DFT results

| formula | symmetry | system | theory | minimum B–As distance at maximum stress among atoms that are neighbors in the unstrained crystal [Å] | max. B-As interatomic distance at max. stress (zero-strain neighbor list) [Å] |
|---|---|---|---|---|---|
| boron arsenide | F-43m | compressed along the [111] axis, cell otherwise free to relax | r2SCAN | 1.88 | 2.08 |